{"compound": "monoclinic ZrO2", "space_group": "P21/c", "system": "complex formed by substitutional Y on the Zr site and substitutional F on the O site, charge -1, spin 1/2, on the O site with 3 Zr at a mean 2.09 Å, about C1 symmetry, nucleus: Y with 6 O at 2.16 to 2.34 Å and 1 F at 2.24 Å, part of the defect, 4.24 Å from the atom with the most spin", "method": "HSE", "remark": "hardly checked against measurements for such a metal; the isotropic part lacks core polarization", "principal ⁸⁹Y hyperfine value (smallest in size) [MHz]": 0.01, "principal ⁸⁹Y hyperfine value (middle in size) [MHz]": 0.05, "principal ⁸⁹Y hyperfine value (largest in size) [MHz]": 0.10}
{"compound": "amorphous In-Ga-Zn oxide (In:Ga:Zn = 1:1:2)", "system": "O atom (bonded to 1 In and 3 Zn; 2.94 Å from the defect) at interstitial H (charge -1; as H on metal; nearest metals Ga at 1.7 Å, In at 1.9 Å, Zn at 2.8 Å, Zn at 2.9 Å and Zn at 3.2 Å)", "method": "r²SCAN", "remark": "not checked against measurements; a learned potential made the glass; usually not the lowest form at this charge; without the cell's charged background, about 0.2 eV higher per unit of positive charge; with the core hole its sign may differ", "initial-state O 1s binding-energy shift (relative to its element's mean in the defect-free film) [eV]": -0.14, "initial-state O 1s binding-energy shift (relative to the same atom without the defect) [eV]": -0.25}
{"compound": "ordered Ga0.75Al0.25P", "space_group": "P-43m", "system": "substitutional Si on the P site, an ordered alloy, with the pure elements as reservoirs", "method": "HSE", "remark": "not checked against measurements", "formation energy with Fermi level in mid gap [eV]": 1.81, "most stable charge with Fermi level in mid gap [e]": -1, "formation energy with Fermi level at valence band top (charge -1) [eV]": 2.96}
{"compound": "rhombohedral InSe", "system": "C interstitial", "method": "DD-RSH-CAM", "remark": "a lower state may be missing; this method missed its lab check", "lowest stable charge [e]": -1}
{"compound": "GaAs", "space_group": "F-43m", "system": "boron on the gallium site at the undissociated screw dislocation, Burgers vector 1/2⟨110⟩, line along ⟨110⟩, core structure: glide set, reconstructed with a double period, one defect per 16.0 Å of line", "method": "r²SCAN", "distance from B to its nearest atom (in the bulk, charge 0) [Å]": 2.17, "Löwdin charge of B (in the bulk, charge 0) [e]": -0.37, "relaxation volume (in the bulk, charge 0) [Å³]": -21.4}
{"compound": "AuAl2", "space_group": "Fm-3m", "system": "Na diffusion via vacancies, on Al's site, paired with a vacancy of Al", "method": "PBEsol on r2SCAN geometries", "remark": "not checked against measurements", "solute-vacancy binding energy (positive if they attract) [eV]": 0.28}
{"compound": "Pt(111)/a-SiO2/Pt(111)", "system": "Si atom (bonded to 4 O at 1.61 to 1.62 Å; 4.3 Å into the amorphous SiO2 from the electrode's outer plane) in a stack", "method": "PBEsol ΔSCF on r2SCAN geometries", "remark": "atoms' shifts narrowly missed their lab check; one small model of the interface; the stack has a lower, rebuilt form; the oxide's binding energies are probably too high", "core-level Si 2p binding energy (from the Fermi level, calibrated to one measured line) [eV]": 102.77}
{"compound": "4H-SiC", "system": "complex formed by substitutional N on the C site and substitutional Al on the Si site, in its lowest form at each charge", "method": "DD-r2SCAN", "remark": "not checked against measurements", "relaxation volume (charge 0) [Å³]": 0.4, "slope of the formation energy with tensile biaxial strain in the (001) plane (charge 0) [meV/%]": -22, "slope of the formation energy with tensile strain under uniaxial stress along [100] (charge 0, minimum over orientations) [meV/%]": -11, "slope of the formation energy with tensile strain under uniaxial stress along [100] (charge 0, maximum over orientations) [meV/%]": -5}
{"compound": "Zr(NEtMe)4 adsorbed on bare InP(110)", "system": "coverage 0.51 per nm², intact", "method": "RPBE-D3//r2SCAN+rVV10", "remark": "the same calculation in r2SCAN+rVV10 missed its lab check", "adsorption energy (negative if bound) [eV]": -1.50}
{"compound": "wurtzite GaN", "system": "complex formed by substitutional Si on the Ga site and substitutional Ca on the Ga site, charge +1, spin 1/2, about C1 symmetry, nucleus: Ga with 4 N at 1.94 to 1.95 Å, 3.38 Å from the atom with the most spin", "method": "r2SCAN on HSE06 geometries", "quadrupole coupling eQVzz/h of ⁶⁹Ga [MHz]": -3.25, "net spin on the atom (in its Voronoi cell) [electrons]": -0.002}
{"compound": "aqueous-phase reaction of HF2⁻ with SiH(SiH3)2-SiH3 (Si cluster model) that breaks the Si-Si bond", "system": "4 further explicit waters, etchant at 1 mol/L, associative path", "method": "ωB97M-V/C-PCM//B3LYP-D4", "remark": "this method missed its lab check; the change with temperature is unreliable", "log10 of the Eyring rate per bond in s⁻¹ (80 °C, 1 mol/L of etchant)": -6.7}
{"compound": "Mo2C", "space_group": "Pbcn", "system": "Na interstitial", "method": "optB86b-vdW on r2SCAN geometries", "remark": "not checked against measurements", "solution energy (against bulk Na) [eV]": 6.42}
{"compound": "reaction of PtF6 gas with 3 CH3CH2OH gas to form solid platinum, 3 CH3CHO(g) and 6 HF(g)", "method": "ωB97M-V with measured sublimation enthalpies", "remark": "this method missed its lab check", "reaction enthalpy at 298 K [eV]": -9.00}
{"compound": "bare Si0.5Ge0.5(100) with buckled dimers (p(2×2))", "system": "etch step NF3(g) → F (on 1 Si) + NF2 (on 1 Ge) (NF3 breaking its N-F bond), 1.22 nm² cell", "method": "r2SCAN+rVV10", "remark": "not checked against measurements; one random arrangement of the alloy", "adsorption energy before reaction (negative if bound) [eV]": -0.28, "reaction energy (from the separated reactants to the product) [eV]": -4.12}
{"compound": "elementary step SiCl4* → SiCl3* + Cl* on NiSi(111) (Ni/Si termination, CH2CHCH2 precoverage 1.7 nm⁻²)", "system": "1.16 nm² cell", "method": "RPBE//rev-vdW-DF2", "remark": "DFT didn't follow the whole path", "energy of the transition state relative to the gas-phase reactant [eV]": 1.11, "energy of the transition state less that on the clean surface, both relative to the gas [eV]": 0.06}
{"compound": "H2O* → OH* + H* on Mo(110) precovered with 8.9 Cl/nm²", "system": "1.12 nm² cell", "method": "harmonic transition-state theory on RPBE//rev-vdW-DF2", "remark": "the layer rearranges into a higher form than its reference, and a lower one may exist; the barrier may be too high, as the path starts above the reactants' lowest state", "log10 of the backward rate constant in s⁻¹ (300 °C, per site at unit coverages)": -0.2}
{"compound": "ligand-transfer intermediate in the gas-phase reaction Mo(CH2CHCH2)4 + AlCl3 → Mo(CH2CHCH2)3Cl + Al(CH2CHCH2)Cl2", "system": "singlet, with both the old and the new bonds", "method": "r2SCAN-D4//ωB97X-D3(BJ)", "remark": "not checked against measurements", "enthalpy at 298 K relative to the separated reactants [kJ/mol]": -28.3}
{"compound": "SiGe (space group F-43m) doped with Mg to 1.5×10²¹ cm⁻³ (6.25% substitution of Ge)", "system": "ordered alloy, periodic array of neutral dopants, at the undoped r2SCAN lattice, no spin-orbit coupling", "method": "r²SCAN", "remark": "not checked against measurements", "calculated band gap of the undoped host [eV]": 0.774}
{"compound": "regular C-C bond with added H and OH near the interface of SiO2 on the polar faces of 4H-SiC (model 4)", "system": "1.1 Å into the 4H-SiC from interface 1, the Si face, (0001), of 4H-SiC against SiO2", "method": "r²SCAN", "remark": "one site in one model; a lower structure may be missing; not checked against measurements", "passivation reaction energy (negative if exothermic) exchanging atoms with H2 molecules and O2 molecules (Fermi level at mid-gap of 4H-SiC) [eV]": -0.34, "passivation reaction energy (negative if exothermic) from H2O (Fermi level at mid-gap of 4H-SiC) [eV]": 2.14}
{"compound": "amorphous In-Ga-Zn oxide (In:Ga:Zn = 2:2:1)", "system": "O atom (of a hydroxyl; neighbours In at 2.32 Å (which has 6 O), In at 2.34 Å (5 O), In at 2.35 Å (6 O); H at 0.989 Å; 0.99 Å from the defect) at interstitial H (charge +1; as a hydroxyl; nearest metals In at 2.7 Å, Zn at 2.9 Å, In at 3.0 Å, Zn at 3.0 Å and In at 3.0 Å), 1 eV broadening, energy scale calibrated to ZnO's measured peak", "method": "r2SCAN with a full core hole", "remark": "such values missed their lab check; a learned potential made the glass; includes a lasting rearrangement of the glass", "onset of the O K-edge absorption (where the cross-section reaches 0.25 Mb) [eV]": 532.65, "centroid of the O K-edge absorption (over 528 to 548 eV) [eV]": 539.38, "peak energy of the O K-edge absorption (1st of 3 peaks) [eV]": 533.7, "peak energy of the O K-edge absorption (2nd of 3 peaks) [eV]": 537.7, "peak energy of the O K-edge absorption (3rd of 3 peaks) [eV]": 546.0}
{"compound": "the reaction cyclo[CCCHCHCHCH]* → cyclo[CCCCHCHCH]* + H* on Rh(100)", "method": "harmonic transition-state theory on r2SCAN+rVV10//rev-vdW-DF2", "remark": "the same calculation in rev-vdW-DF2 missed its lab check on barriers", "log10 of the forward rate constant in s⁻¹ (200 °C)": -2.1, "log10 of the forward rate constant in s⁻¹ (300 °C)": 0.6, "log10 of the forward rate constant in s⁻¹ (400 °C)": 2.6, "log10 of the backward rate constant in s⁻¹ (300 °C, per site at unit coverages)": 9.0}
{"compound": "Cl diffusion along the coincidence interface of W(001) with TiN(001)", "system": "matched at 8:9 surface cells, rotated by 45°, TiN strained by -0.2% and -0.2%", "method": "GGA-PBEsol", "remark": "the same calculation in r2SCAN missed its lab check; an idealized interface", "migration barrier of the pair of substitutional Cl and a vacancy on W sites (along [010]) [eV]": 3.07, "migration barrier of the pair of substitutional Cl and a vacancy on W sites (along [-100]) [eV]": 3.07, "migration barrier of the Cl interstitial or interstitialcy (along [010]) [eV]": 2.77}
{"compound": "beta-Ga2O3", "space_group": "C2/m", "system": "Mg on Ga's site next to a vacancy of Ga, on the Ga site with 4 O neighbours at a mean 1.84 Å and the Ga site with 6 O neighbours at a mean 2.00 Å, net spin 2 μB at charge -2 and 1 μB at charge -3, in a metastable form at charge -3", "method": "HSE06 + one-dimensional multiphonon theory", "remark": "the pair isn't bound at some charges; its two charges lie on unlike sites; from an extrapolated curve; such values missed their lab check badly, and real capture can be far faster", "direct multiphonon capture cross-section at 300 K (electron capture at charge -2) [cm²]": 3.2e-19, "direct multiphonon capture cross-section at 150 K (electron capture at charge -2) [cm²]": 4.1e-20, "direct multiphonon capture cross-section at 450 K (electron capture at charge -2) [cm²]": 7.8e-19, "direct multiphonon capture coefficient at 300 K (electron capture at charge -2) [cm³/s]": 7.2e-12, "activation energy of the capture cross-section near 300 K (electron capture at charge -2) [eV]": 0.06}
{"compound": "product complex for the gas-phase ligand-exchange reaction IrCl3 + AlH(CH3)2 → IrHCl2 + Al(CH3)2Cl", "system": "triplet", "method": "ωB97M-V//ωB97X-D3(BJ)", "remark": "not checked against measurements; strong spin-orbit coupling is left out", "enthalpy at 298 K relative to the separated reactants [kJ/mol]": -323.6}
{"compound": "non-crystalline In–Ga–Zn oxide with [In]:[Ga]:[Zn] = 2:1:3", "system": "O atom (bonded to 1 In, 1 Ga and 2 Zn; 2.87 Å from the defect) at an O vacancy holding two H (charge 0; as two H on metals; the missing O was bonded to 3 In and 1 Zn; nearest metals In at 2.0 Å, Zn at 2.3 Å, In at 2.5 Å, In at 2.5 Å and Zn at 2.6 Å)", "method": "r²SCAN", "remark": "such values missed their lab check; a learned potential made the glass", "quadrupole coupling C_Q of ¹⁷O [MHz]": -1.93, "field-gradient asymmetry η": 0.83}
{"compound": "aqueous conversion of [Ag(C2H3O2)(OH)]⁻ (linear, singlet, ligand bound by 1 carboxyl O) to [Ag(C2H3O2)(OH)(H2O)]⁻ (T-shaped, singlet, ligand bound by 1 carboxyl O)", "system": "balanced by liquid water; ligand, in any protonation state: acetate", "method": "PBE0-D3(BJ)/SMD//B3LYP-D4 with no outer waters", "remark": "not checked against measurements", "standard Gibbs energy change at 25 °C [kJ/mol]": 23.3}
{"compound": "V_O near the interfaces of a Hf0.5Zr0.5O2/SiO2 bilayer on Si(001)", "system": "2.2 Å into the amorphous SiO2 from interface 4, the lower (001) face of Si against SiO2, at a site bonded to 2 Si", "method": "HSE", "remark": "one site in one model", "net spin moment (charge state +2) [μB]": 0.00, "shortest distance across the vacancy, Si-Si (charge state +2) [Å]": 3.89}
{"compound": "clean α-quartz SiO2(0001) with its dangling bonds closed by Si-O-Si linkages", "system": "reaction ZrCl4 → ZrCl3* + Cl* (dissociative adsorption), 1.44 nm² cell", "method": "r2SCAN+rVV10", "remark": "another bond may react more easily; may be largely strain; charges from the smooth valence density", "total Bader charge of the atoms that came from the gas (with the products adsorbed) [e]": -0.03}
{"compound": "CuAl2", "space_group": "I4/mcm", "system": "C16 structure, in shear on (110) along [001], other stresses relaxed", "method": "r²SCAN", "remark": "past the first instability in r2SCAN", "strain energy (at 24.5% shear strain) [meV/atom]": 84.9}
{"compound": "La2Si2O7 with an amorphous structure", "system": "reaction Si-O + HBr → Si-Br + H-O of one molecule with one Si-O bond, at one 1.68 Å bond picked for a low transition state, with the attacked Si bonded to 4 O, and the leaving O to 2 Si and 1 La at angles of 115° and 122° to the bond", "method": "PBE0-D3(BJ) on r2SCAN+rVV10 geometries", "remark": "a learned potential made the glass", "calculated gap of the cell at Γ (before the molecule comes) [eV]": 6.59}
{"compound": "amorphous In-Ga-Zn oxide (In:Ga:Zn = 4:1:1)", "system": "Ga atom (bonded to 5 O; 3.75 Å from the defect) at an O vacancy (charge +2; the missing O was bonded to 4 In; nearest metals In at 2.0 Å, In at 2.6 Å, In at 2.6 Å, In at 2.7 Å and In at 3.6 Å)", "method": "r²SCAN", "remark": "such values missed their lab check; a learned potential made the glass; includes a lasting rearrangement of the glass", "quadrupole coupling C_Q of ⁷¹Ga [MHz]": 9.2, "field-gradient asymmetry η": 0.70}
{"compound": "non-crystalline In–Ga–Zn oxide with [In]:[Ga]:[Zn] = 5:1:3", "system": "O atom (bonded to 2 In and 2 Zn; 3.58 Å from the defect) at interstitial H (charge -1; as a hydroxyl; nearest metals In at 2.5 Å, In at 2.5 Å, Zn at 2.5 Å, In at 2.6 Å and In at 2.7 Å)", "method": "LAK on r2SCAN geometries", "remark": "such values missed their lab check; a learned potential made the glass; it may ionize in a larger cell; metals trap two of the electrons, and in HSE06 such forms are almost never as stable as charge +1; includes a lasting rearrangement of the glass", "quadrupole coupling C_Q of ¹⁷O [MHz]": 2.75}